Crystal, Space group, System, Functional, Remark, Result
N in place of O at the 180° domain wall on (100) in polar orthorhombic (Pca21) Hf0.5Zr0.5O2, -, "with the tetragonal pattern reversed and the polar layers in register, cations ordered in planes that alternate along c, charge -1, defect at (0.25, 0.75, 0.25) of the non-polar parent's cell, 3-fold O site, one defect per 51 Å² of wall", PBEsol on r2SCAN+rVV10 geometries, "not checked against measurements; the wall doesn't stay at some places; uncorrected for its images' field, which can attract the wall", "binding energy of the defect to the domain wall, positive for attraction 0.044 eV"
180° domain wall on (010) in ferroelectric orthorhombic Pca2_1 HfO2 with Al substituted for Hf at the wall, -, "with the tetragonal pattern reversed and the polar layers in register, which is locally Pbca, at -2% biaxial strain across the polar axis, charge -1, defect at (0, 0, 0) of the non-polar parent's cell, one defect per 52 Å² of wall, wall moving with oxygen crossing the cation plane", LDA on r2SCAN+rVV10 geometries, "not checked against measurements; uncorrected for its images' field, which can attract the wall", "E_b (wall step through the defect, easier direction) 0.613 eV; barrier to the wall stepping through the defect in the less favorable direction 0.769 eV; overall migration barrier of the domain wall past the defect in the easier direction 0.928 eV; highest overall energy barrier for domain-wall motion past the defect in the harder direction 0.935 eV"
clean copper (111) surface, -, "reaction [C2H3O2]* + Hf(MeCp)2Me(OMe) → Me* + [C2H3O2]Hf(MeCp)2(OMe)* (Hf(MeCp)2Me(OMe) = methoxo(methyl)bis(methylcyclopentadienyl)hafnium) at a full inhibitor layer of acetic acid (bound by AcOH → C2H3O2* + ½ H2; 6.7 per nm²), less one molecule per cell,, cell footprint 1.48 nm², gas pressure set to 10 Pa", transition-state theory on optB88-vdW//r2SCAN+rVV10, not checked against measurements; an unconfirmed saddle; with estimated vibrations, "base-10 logarithm of the per-site net rate in s⁻¹ at 150 °C, assuming no competing reactions -8.7; base-10 logarithm of the per-site net rate in s⁻¹ at 250 °C, assuming no competing reactions -7.7; base-10 logarithm of the per-site net rate in s⁻¹ at 350 °C, assuming no competing reactions -7.0"
reactant complex of the gas-phase reaction Mo(cyclo[CH2CHCHCHCHCHCH])(CO)2 + SiH(OSiH3)3 → MoH(cyclo[CH2CHCHCHCHCHCH])(Si(OSiH3)3)(CO)2, -, singlet; second reactant: a molecular model of a hydride; surface modeled: silica, ωB97X-D3(BJ), -, "S_rel (298 K, 1 bar, separated reactants as zero) -213.1 J/(mol K); r(Mo–O) for the extra bond linking the two reactants 2.31 Å; Mo-O MBO (additional reactant–reactant bond) 0.14; Hirshfeld charge of the first reactant fragment -0.04 e"
CH2CHCHO* dissociation to CH2CHCO* + H* at the (111) surface of rhodium, -, -, rev-vdW-DF2, not checked against measurements, ΔE_rxn (species adsorbed separately) -0.25 eV
CO⁺ + TiF4 + 2e⁻ fragmentation channel of gas-phase TiF4(CO) under electron impact, -, -, ωB97M-V//ωB97X-D3(BJ), not checked against measurements, thermodynamic energy threshold E_thr at 0 K 14.34 eV
amorphous silicon oxycarbide with 9% C and no H (modelled as Si42C10O64), -, "one Ar atom, at one cell's bottleneck, in a ring of 7 Si and 7 O atoms, centred 2.26 Å from the nearest atom of the undisturbed glass, closest contact Ar to O 2.60 Å", r2SCAN+rVV10, not checked against measurements; the glass is a bond-switching model, "energy barrier for permeation from the gas phase to the highest saddle point on the most favourable path through the glass 1.03 eV; diffusion barrier (highest point on the lowest-barrier path through the glass, relative to the lowest-energy site) 1.30 eV; ΔZPE (permeation barrier) 0.03 eV"
"Lu,Ta:Hf0.5Zr0.5O2, orthorhombic Pbcn, 3.12% Lu + 3.12% Ta on cation sites", -, "fully relaxed, single Hf15Zr15LuTaO64 SQS", DFT-PBEsol, not checked against measurements, shortest edge length of the pseudo-cubic unit cell 4.944 Å; intermediate pseudocubic lattice parameter 5.202 Å; length of the longest pseudocubic cell edge 5.700 Å
Cu2O(100) with 5.6 bridging OH/nm² (model of native copper oxide), -, "reaction Zr(NMe2)4 → Zr(NMe2)3* + NMe2* (with further changes of bonds; Zr(NMe2)4 = tetrakis(dimethylamido)zirconium), 1.43 nm² supercell", r2SCAN+rVV10, this method missed its lab check on barriers; crowded by its periodic images; includes a rearrangement of the surface; the saddle may be that of another motion, surface reaction barrier starting from the adsorbed state 0.56 eV
the gas-phase dissociative ionization e⁻ + FeCl2(CO)3 → FeCl2(CO)2 + CO⁺ + 2 e⁻, -, -, B2GP-PLYP-D3(BJ)//ωB97X-D3(BJ), not checked against measurements; a ground state's spin is unsure, thermodynamic energy threshold E_thr at 0 K 14.21 eV
monoclinic P21/c Hf0.5Zr0.5O2 with 12.5% of the cation sites substituted by W and 6.25% left vacant for charge compensation, -, "fully relaxed, single Zr14Hf12W4O64 SQS", r2SCAN+rVV10, -, "tr(ε^S)/3 (static, relative) 19.3; smallest principal component of the clamped static dielectric tensor 16.8; intermediate principal clamped static permittivity ε^S 19.9; largest principal static dielectric constant at fixed strain 21.1"
4H-SiC, P63mc, "As migration by the interstitial mechanism, path: the lowest for long-range travel within one plane, charge +1", DFT-HSE06, a change of spin could lower the barrier; a rival form or path lies close; the supercell may bias an open shell's anisotropy; not checked against measurements, "slope of migration energy vs. tensile biaxial strain in the (001) plane 36 meV/%; lower limit over orientations of the slope of hopping barrier versus tensile strain, uniaxial loading along [100] 10 meV/%; largest (most positive) strain coefficient of the migration energy among orientations, under uniaxial tension along [100] 23 meV/%"
glassy InGaZnO4, -, "O atom (bonded to 2 Ga and 1 Zn; 2.83 Å from the defect) at an O vacancy holding two H (charge 0; as two H on metals; the missing O was bonded to 1 In, 1 Ga and 1 Zn; nearest metals Ga at 1.9 Å, Zn at 2.3 Å, In at 2.5 Å, Ga at 2.8 Å and Ga at 3.1 Å)", DFT-r2SCAN, not checked against measurements; a learned potential made the glass; includes a lasting rearrangement of the glass; with the core hole its sign may differ, "O 1s binding energy shift without final-state effects, relative to the O average in the defect-free film 0.59 eV; initial-state oxygen 1s core-electron binding energy minus that of the same atom without the defect 0.31 eV"
orthorhombic PtSnY, "Pnma, no. 62", "r2SCAN-relaxed structure, b < a < c", LAK, -, ballistic conductance per unit area across the (001) plane 0.326 ×10¹⁵ S/m²; ballistic conductance per unit area across the (100) plane 0.334 ×10¹⁵ S/m²; ballistic conductance per unit area across the (010) plane 0.516 ×10¹⁵ S/m²; ballistic conductance per unit area across the (110) plane 0.465 ×10¹⁵ S/m²; ballistic conductance per unit area across the (101) plane 0.332 ×10¹⁵ S/m²; ballistic conductance per unit area across the (011) plane 0.486 ×10¹⁵ S/m²
C54 TiSi2(001) / about 5 Å of melt-quenched TaN / C54 TiSi2(001) junction, -, "the lowest in energy of 3 small samples, listed from the bottom up, close-packed rows parallel, with a the shortest axis and c the longest", DFT-r2SCAN, this method missed its lab check; a learned potential made the glass; the film is partly ordered; the film has reacted with the leads; the parted faces rebuild, relaxed work of separation at the weakest unrelaxed cut 2.89 J m⁻²
amorphous In-Ga-Zn oxide (In:Ga:Zn = 3:1:2), -, "Zn atom (bonded to 4 O; to 5 O without the defect; 3.54 Å from the defect) at an O vacancy (charge 0; the missing O was bonded to 2 In and 1 Ga; nearest metals In at 1.5 Å, In at 1.6 Å, Ga at 2.9 Å, Ga at 3.1 Å and In at 3.4 Å)", HSE06 on r2SCAN geometries, such values missed their lab check; a learned potential made the glass; it may ionize in a larger cell; includes a lasting rearrangement of the glass, nuclear quadrupole coupling constant C_Q of ⁶⁷Zn -23.9 MHz